Calculations on an Al-for-Ge substitution in SnGeO4 in I41md with r2SCAN with HSE06 band edges (remark: further charges may be stable) yield a ZPL of the conduction-band-to-defect transition (initial charge state 0) of 2.25 eV, a reorganisation energy λ for electron capture by a centre of charge 0 of 1.02 eV, an average phonon energy for electron capture in charge state 0 of 61 meV, a Huang–Rhys factor (lower bound) for electron capture in the 0 charge state of 16.8, a classical electron capture barrier for charge state 0 of 0.37 eV and a luminescence peak if a centre of charge 0 captures an electron radiatively of 1.23 eV.
Calculations on As vacancy in Sb4As2Se3 in C2/m with r2SCAN+rVV10 with HSE06 band edges (remark: further charges may be stable) yield a (0/+) level relative to the valence band maximum of 0.07 eV and a (0/+) level's depth below the conduction band minimum of 0.00 eV.
With r2SCAN meta-GGA, we obtain for the (110) surface of cubic BaF2 in Fm-3m (ending in BaF2 over BaF2, from the bulk band edges) a conduction band minimum below the vacuum level of -0.32 eV.
With r2SCAN meta-GGA, we obtain for a (103) slab of BiZr2O2 in I4/mmm (top layer O, then Zr) a scalar surface stress ½ Tr f (positive if tensile) of 2.0 N/m.
Calculations on an O vacancy defect paired with a Ga-for-Al substitution in theta-Al2O3 with r2SCAN meta-GGA (remark: Ga_Al–v_O(+2) has rearranged away from the named sites) yield a metastable (+/2+) level relative to the valence band maximum of 1.81 eV.
Calculations on a neutral Y vacancy in Y4In2O in P21/m (site 4f at 0.46 0.5 0.72, Y-rich) with r2SCAN meta-GGA yield a formation enthalpy of 2.57 eV.
Calculations on the (100) surface of Nb5Cu4Si4 in I4/m (ending in Nb over Si) with r2SCAN meta-GGA yield an electron work function of 3.98 eV.
With r2SCAN with HSE06 band edges, we obtain for a Sr-for-Ag substitution in AgZn2AlS4 in I-42m (optimal growth conditions for forming the defect) a formation energy E_f of the defect with charge +1 for a Fermi level at the top of the valence band of 0.42 eV, a formation energy E_f of the defect with charge 0 for a Fermi level at the top of the valence band of 3.46 eV and a formation energy E_f of the defect with charge -1 for a Fermi level at the top of the valence band of 6.96 eV.
Calculations on a (100) slab of Ta2O5 in Pbam (top layer O, then Ta, from the bulk band edges) with HSE06 hybrid DFT yield a valence band maximum below the vacuum level of 8.04 eV.
Calculations on a N-for-O substitution in LaSiBO5 in P31 (3a (0.33, 0.14, 0.31)) with r2SCAN with HSE06 band edges yield a ZPL of the conduction-band-to-defect transition (initial charge state 0) of 5.20 eV, a reorganisation energy λ for electron capture by a centre of charge 0 of 1.20 eV, an average phonon energy for electron capture in charge state 0 of 84 meV, a Huang–Rhys factor (lower bound) for electron capture in the 0 charge state of 14.2, a classical electron capture barrier for charge state 0 of 3.35 eV and a luminescence peak if a centre of charge 0 captures an electron radiatively of 4.01 eV.
With r2SCAN meta-GGA, we obtain for a (100) slab of Ti3Zn3N in Fd-3m (top layer 4 Ti, then Ti and, on the other side, top layer Ti, then 2 Zn) a mean surface energy γ of 2.15 J/m2 and a mean direction-averaged surface stress (tensile positive) of 0.9 N/m.
Calculations on a Zn-for-In substitution in In2(CN2)3 in R-3c with DD-RSH-CAM (remark: further charges may be stable) yield a (-/0) level relative to the valence band maximum of 1.14 eV and a (-/0) level's depth below the conduction band minimum of 3.55 eV.
Calculations on Si vacancy in diopside (CaMgSi2O6) in C2/c (in the growth that favours it most) with r2SCAN with HSE06 band edges yield a formation energy E_f of the defect with charge -4 for a Fermi level at the top of the valence band of 20.15 eV.
Calculations on interstitial Br (Br_{i}) diffusion in BN in F-43m (zinc-blende, singly positive) with HSE06 hybrid DFT yield a three-dimensional migration energy of 5.77 eV.
Calculations on a small electron polaron in ZnBe2Se3 in Cc with r2SCAN meta-GGA (remark: no self-trapped carrier was found) yield a polaron self-trapping energy of 0.00 eV.
With r2SCAN with HSE06 band edges, we obtain for Mg vacancy in rock-salt MgS in Fm-3m a (2+/3+) level relative to the valence band maximum of 0.02 eV, a (2+/3+) level's depth below the conduction band minimum of 3.79 eV, a (-/2+) level relative to the valence band maximum of 0.68 eV, a (-/2+) level's depth below the conduction band minimum of 3.13 eV, a (2-/-) level relative to the valence band maximum of 1.02 eV and a (2-/-) level's depth below the conduction band minimum of 2.79 eV.
Calculations on interstitial Ta in Zn2TaN3 in Cmc21 with HSE06 hybrid DFT (remark: further charges may be stable) yield a (+/2+) level relative to the valence band maximum of 2.57 eV and a (+/2+) level's depth below the conduction band minimum of 0.92 eV.
Calculations on BeSiAsP in I212121 with r2SCAN meta-GGA yield a volume of 17.8 A^3/atom.
With r2SCAN with HSE06 band edges, we obtain for Ho on Mg's site in CsMgH3 in R-3m (site 6c at 0 0 0.38, in equilibrium with the phases into which the crystal would decompose) (remark: further charges may be stable) a formation energy E_f of the defect with charge +1 for a Fermi level at the top of the valence band of -1.07 eV.
With HSE06 hybrid DFT, we obtain for Al on Zr's site next to Y on Zr's site in HfZrO4 in Pc (an ordered alloy) an E_b (positive means attraction) for Fermi energy at mid-gap of -0.04 eV, an E_b (positive means attraction) for Fermi energy at the conduction band edge of -0.04 eV and an E_b (positive means attraction) for neutral pair from neutral constituents of 1.28 eV.
Calculations on a (110) slab of Mg2Sn2As3P in C2 (top layer a half-occupied layer of As, then Mg, from the bulk band edges) with r2SCAN+rVV10 yield a conduction band minimum below the vacuum level of 3.48 eV.
Calculations on Ba2CuF6 in I4/mmm with r2SCAN meta-GGA yield a formation energy from the elements of -3.42 eV/atom.
Calculations on the Cu interstitial in PdSe2O5 in C2/c with HSE06 hybrid DFT (remark: further charges may be stable) yield a (0/+) level relative to the valence band maximum of 2.10 eV and a (0/+) level's depth below the conduction band minimum of 0.75 eV.
With r2SCAN+rVV10 with HSE06 band edges, we obtain for the H interstitial in InAsSe3 in Cmc21 a (-/+) level relative to the valence band maximum of 0.73 eV and a (-/+) level's depth below the conduction band minimum of 0.49 eV.
Calculations on a random alloy of Ti0.925Ce0.075O2 in Pbca with HSE06 hybrid DFT yield a calculated band gap of 3.90 eV.
Calculations on Mg on In's site in AgInTe2 in I-42d (in the growth that favours it most) with r2SCAN+rVV10 with HSE06 band edges yield a formation energy with the Fermi level at midgap of 0.26 eV.
Calculations on the random-alloy phase of Zr0.25Y0.75B12 in Fm-3m with r2SCAN meta-GGA yield a mean nearest-neighbour Zr–B distance of 2.76 angstrom and a mean nearest-neighbour Y–B distance of 2.78 angstrom.
With r2SCAN+rVV10 with HSE06 band edges, we obtain for the Se self-interstitial in Ra2SrSe3 in P-3m1 (optimal growth conditions for forming the defect) (remark: further charges may be stable) a formation energy with the Fermi level at midgap of 1.40 eV.
With r2SCAN meta-GGA, we obtain for a (100) slab of Co2NbSn in Fm-3m (top layer NbSn, then 2 Co) an electron work function of 3.86 eV.
Calculations on a (113) slab of GeSi15 in P-1 (top layer GeSi15, then GeSi15) with r2SCAN meta-GGA yield an out-of-plane displacement of outer germanium atoms (positive away from the slab centre) of 0.63 angstrom.
With r2SCAN with HSE06 band edges, we obtain for a Sn-for-In substitution in AgInW2O8 in P2/c (optimal growth conditions for forming the defect) (remark: further charges may be stable) a formation energy with the Fermi level at midgap of 0.79 eV.
Calculations on a (001) slab of Nd2Te3 in Pnma (top layer a half-occupied layer of Nd, then Te) with r2SCAN+rVV10 yield a filled surface-state level above E_v of 0.18 eV and a scalar surface stress ½ Tr f (positive if tensile) of 0.3 N/m.